PBEsol gives the neutral N_i defect in MgCu2-type BaPd2 (palladium-rich, 24 atoms/cell) an E_form of 1.1 eV.